Calculated properties

Al2Ga2SSe2Te (Pm, monoclinic) / mTASK / directionally averaged hole effective mass (harmonic mean) 0.543 m0